WGeSi in P4/mmm by SCAN -> density of electronic states g(E) within roughly 0.4 eV on either side of the Fermi level 0.146 states/eV per atom
CoNiCu in P3m1, neutral Co-on-Ni antisite (CoNi), simulation box of 27 atoms by DFT-r2SCAN -> density of electronic states g(E) within roughly 0.4 eV on either side of the Fermi level 0.835 states/eV per atom, spin polarisation near the Fermi level -65.56 %, total spin moment m_s of the cell 23.54 μB, largest local spin magnetic moment μ_spin 1.981 μB
LiMg7 in P-6m2, ε_biaxial = +0.5%, strain plane (0001) by DFT (LDA) -> density of electronic states g(E) within roughly 0.4 eV on either side of the Fermi level 0.396 states/eV per atom
fcc platinum by DFT-PBEsol -> density of electronic states g(E) within roughly 0.4 eV on either side of the Fermi level 1.434 states/eV per atom
CuIn2Te4 in I-4 by DFT-PBE (remark: doubtful) -> density of electronic states g(E) within roughly 0.4 eV on either side of the Fermi level 0.445 states/eV per atom
TiWCS in P-6m2, Ta substituting for W, 1 in 8 by DFT-PBEsol -> density of electronic states g(E) within roughly 0.4 eV on either side of the Fermi level 0.429 states/eV per atom
SrCd in Pm-3m, Zr substitutional on Sr (ZrSr), doped with 12.5% zirconium by revTPSS -> density of electronic states g(E) within roughly 0.4 eV on either side of the Fermi level 0.730 states/eV per atom
W6Re in P-1 by DFT (LDA) -> density of electronic states g(E) within roughly 0.4 eV on either side of the Fermi level 0.630 states/eV per atom
Au5Cd8 in I-43m by r2SCAN+D3(BJ) (remark: doubtful) -> density of electronic states g(E) within roughly 0.4 eV on either side of the Fermi level 0.216 states/eV per atom
antifluorite magnesium plumbide, Al substitutional on Pb (AlPb), doped with 6.25% aluminum by revTPSS (remark: doubtful) -> density of electronic states g(E) within roughly 0.4 eV on either side of the Fermi level 0.172 states/eV per atom
WAl5 in P6322, neutral Al-on-W antisite (AlW), simulation box of 36 atoms by revTPSS -> density of electronic states g(E) within roughly 0.4 eV on either side of the Fermi level 0.290 states/eV per atom
HfZrTiN3 in P3m1, neutral Ti vacancy, 24-atom cell by DFT-PBEsol -> density of electronic states g(E) within roughly 0.4 eV on either side of the Fermi level 0.296 states/eV per atom
Sn2Si3C4Ge in Cm, N substituting for C (site 3 of 4), 1 in 12 by r2SCAN+D3(BJ)-ATM -> density of electronic states g(E) within roughly 0.4 eV on either side of the Fermi level 0.135 states/eV per atom
C49 hafnium disilicide, neutral Si vacancy (VSi) (next to 4 Hf and 4 Si), simulation box of 30 atoms by WC -> density of electronic states g(E) within roughly 0.4 eV on either side of the Fermi level 0.251 states/eV per atom
Ni2CuIn in P-6m2 by DFT-PBEsol -> density of electronic states g(E) within roughly 0.4 eV on either side of the Fermi level 0.748 states/eV per atom
ditungsten boride in I4/mcm by optB88-vdW -> density of electronic states g(E) within roughly 0.4 eV on either side of the Fermi level 0.555 states/eV per atom
1T-titanium diselenide, neutral Ti vacancy (VTi), simulation box of 27 atoms by r2SCAN+D3(BJ)-ATM -> density of electronic states g(E) within roughly 0.4 eV on either side of the Fermi level 0.354 states/eV per atom
NbNiAl2 in I-4m2 by DFT-r2SCAN -> density of electronic states g(E) within roughly 0.4 eV on either side of the Fermi level 0.793 states/eV per atom
TiMo3S8 in P-6m2 by rev-vdW-DF2 -> density of electronic states g(E) within roughly 0.4 eV on either side of the Fermi level 0.154 states/eV per atom
α-aluminum by AM05 (remark: doubtful) -> density of electronic states g(E) within roughly 0.4 eV on either side of the Fermi level 0.425 states/eV per atom
Al2Cu in P-3m1, (0001) biaxial strain ε = +2% (a {111} plane of the underlying cubic structure) by PBE+rVV10L -> density of electronic states g(E) within roughly 0.4 eV on either side of the Fermi level 0.300 states/eV per atom
MoVS2Te2 in P3m1, neutral vanadium vacancy (Vac_V), simulation box of 24 atoms by r2SCAN+D3(BJ) -> density of electronic states g(E) within roughly 0.4 eV on either side of the Fermi level 0.268 states/eV per atom, spin polarisation near the Fermi level 27.65 %, total spin moment m_s of the cell 1.563 μB, largest local spin magnetic moment μ_spin 0.622 μB
BaLaCuBO5 in P4bm, In substituting for Cu, 1 in 4 by vdW-DF-cx -> density of electronic states g(E) within roughly 0.4 eV on either side of the Fermi level 0.044 states/eV per atom
NbW2MoSe8 in P3m1, Sb substitutional on W (SbW) (site 2 of 2), 1-in-8 replacement by GFN1-xTB (tight binding) (remark: doubtful: it relaxed to a cell whose proportions differ from the given one's by over 8%) -> density of electronic states g(E) within roughly 0.4 eV on either side of the Fermi level 0.382 states/eV per atom